Computed values

compound & system & functional & remark & infrared intensity per cell for polarization perpendicular to the surface [km/mol] \\
\hline
low-cristobalite SiO2(101) (single-silanol coverage: 4.9 nm⁻²) & band of the symmetric Hf-C stretch of CH bonded to two C and Hf (mixed with the skeletal bend at Hf bonded to five C and three O; one mode per cell) at the reacting site before the step O-Hf(C5H5)(OH)2* + H2O → O-Hf(OH)3* + CpH (earlier: HfCp(NMe2)3 binds at O-H and loses NMe2 as HNMe2, then H2O replaces the grafted group's NMe2 with OH, releasing HNMe2 (twice)), cell area 1.6 nm² & r2SCAN+rVV10 & not checked against measurements; less sure, as it couples to atoms that were held & 11 \\